DFT-HSE06 gives Ba2Bi2O7 (Imma) a theoretical band gap of 1.47 eV.
DFT-r2SCAN predicts that Ga2AlB3 (P-1) has a ρ of 4.38 g/cm3, an energy relative to competing phases of 99 meV atom⁻¹, a cohesive energy of 4.58 eV/atom and a DOS at the Fermi level of 0.25 per eV per atom.
r²SCAN+rVV10 gives HfCO4 (P2_1) a V/N of 12.3 Å^3/atom.
r²SCAN+rVV10 predicts that Sb2Te2S (R-3m) has a net spin moment of 0.00 μ_B/atom.
HSE06+D3 gives Ti2SeS2 (C2/c) a net spin moment of 0.10 μ_B/atom.
DFT-r2SCAN gives ScGaN2 (Pna21) (no spin) a ρ of 4.64 g/cm3 and a cohesive energy of 5.34 eV/atom.
r²SCAN+rVV10 gives Ga5BiP4 (P3m1) an E_form of -0.35 eV/atom.
DFT-r2SCAN predicts that Fe7Al8 (P4/mmm) has a highest magnetic moment on any atom of 2.27 μB, a μ0M of 0.09 T and an abs(P(EF)) of 3 %.